DFT results

With MS-B86bl, we obtain for Na5H4F (C2/m) a hole mass (harmonic mean over directions) of 1.844 m_e.

Calculations on Tl4InBr5 (I4/m) with vdW-DF2 yield a hole mass (harmonic mean over directions) of 0.508 m_e.